Crystal, Symmetry, Case, Theory, Remark, Result
tantalum carbide, "Fm-3m, cubic", "random substitution of carbon by nitrogen, c = 5.8/100 per lattice site, or 12% relative to C sites only", PBEsol, -, DOS at E_F 0.31 states/(eV atom)
dinickel silicide, "Pnma, orthorhombic", "fluorine trapped by the nickel vacancy, the lowest of the inequivalent Ni sites, F next to 1 Si, including the vacancy's formation, F taken from HF with release of H2, removed Ni referred to the pure element", r2SCAN, not checked against measurements, solution energy E_sol excluding zero-point energy 3.11 eV; zero-point-corrected energy of solution ΔE_sol 3.05 eV